Calculated properties

At the MS1 level, Ti2TaAl3 (P2/m) shows a density of states within about 0.2 eV of the Fermi level of 0.626 states/eV per atom. At the DFT (r2SCAN) level, CuIn (P63/mmc, #194) shows a volume of 18.6 Å³ per atom. According to DFT-PBEsol, LaCoAl5 (P4/mmm, #123) has a lowest optical phonon at the zone centre (negative if imaginary) of 141.6 cm⁻¹. According to DFT (r2SCAN), Sc2SiGeO7 (Cm, #8) (biaxially strained by -1.5% in the (001) plane) has a static dielectric constant of 10.7. According to DFT-PBEsol, BaCa2Al (P4/mmm, #123) (in the BaCa2Mg lattice) has a mean Fermi velocity of 3.019 10⁵ m/s, a Drude plasma energy (mean over directions) of 3.452 eV, a Drude plasma energy (in the basal plane) of 3.563 eV, a Drude plasma energy (along c) of 3.220 eV, a resistivity times mean free path, ρλ (mean over directions) of 16.62 10⁻¹⁶ Ω m² and a resistivity times mean free path, ρλ (in the basal plane) of 16.80 10⁻¹⁶ Ω m². At the PET-MAD-S 1.6 (machine-learned potential) level, Ti3In (P4/mmm) (remark: doubtful: it relaxed to a cell whose proportions differ from the given one's by over 8%) shows a volume of 18.1 Å³ per atom. At the DFT (r2SCAN) level, Al2S3 (R-3) shows a static dielectric constant of 13.9. According to DFT-PBEsol, ZnGeS3 (R-3, #148) has a theoretical band gap of 0.88 eV. At the PET-OMat-S (machine-learned potential) level, ordered Ta0.5Nb1.5CP (P3m1, #156) (remark: without LO-TO splitting) shows a highest zone-center phonon of 597 cm⁻¹. At the DFT (r2SCAN) level, ScTiMn4 (F-43m, #216) (-3% (111) biaxial strain, out-of-plane dimension fixed) (remark: doubtful) shows a density of states within about 0.2 eV of the Fermi level of 0.683 states/eV per atom, a spin polarisation near the Fermi level of 55.09 %, a largest spin moment on one atom of 1.931 μB, an energy relative to the unstrained cell of 28.59 meV/atom and a mean in-plane stress, positive in tension of -11.53 GPa. At the hybrid DFT (HSE06) level, SrZn2Ga (R-3m, #166) shows a theoretical band gap of 0.00 eV. According to optPBE-vdW, Mg3SrO4 (Cmmm, #65) has a theoretical smallest direct gap of 3.206 eV. According to DFT (r2SCAN), VInBiF6 (P3, #143) (remark: doubtful: two programs disagree under PBEsol) has a volume of 16.3 Å³ per atom. At the DFT (r2SCAN) level, Nb2Ru (P-3m1, #164) (at 8 GPa) shows a lowest optical phonon at the zone centre (negative if imaginary) of 179.0 cm⁻¹. At the DFT (r2SCAN) level, Rb2GaScO4 (P2/m, #10) shows a theoretical band gap of 3.67 eV. According to PET-MAD-S 1.6 (machine-learned potential), ordered GaP0.8Sb0.2 (Imm2, #44) has an elastic Debye temperature of 371.9 K. At the BEEF-vdW level, BaCaP2As2 (P-1) shows a density of states within about 0.4 eV of the Fermi level of 0.208 states/eV per atom and an energy of mixing from BaPAs and CaPAs in the P21/m structure of 40.90 meV/atom. According to r2SCAN+rVV10, SrMgCd2Zn2 (P-3m1, #164) has a formation energy of -0.21 eV per atom. According to N12-SX, Cu2GaScS4 (I-42m, #121) has a theoretical band gap of 2.18 eV. At the hybrid DFT (HSE06) level, Ti2RuPdGa2 (P-6m2, #187) (at 12 GPa) shows a lowest optical phonon at the zone centre (negative if imaginary) of 34.31 cm⁻¹. According to PET-OMat-S (machine-learned potential), LaPdGa2Si (Imm2) has a volume of 19.3 Å³ per atom. At the PET-MAD-S 1.6 (machine-learned potential) level, Sr2PdLiN (P4/mmm, #123) shows a shear modulus (Hill average) of 32.43 GPa, a Young's modulus (Hill average) of 79.66 GPa, an elastic constant C11 of 110.9 GPa, an elastic constant C12 of 30.31 GPa, an elastic constant C13 of 19.20 GPa and an elastic constant C33 of 85.77 GPa. According to DFT-PBEsol, NaAg2GaCl6 (R3, #146) (in the NaAg2InCl6 lattice) (remark: without LO-TO splitting) has a highest zone-center phonon of 263 cm⁻¹. According to DFT (LDA), BaNiZnF6 (P312, #149) has a magnetic moment of 0.22 μB per atom.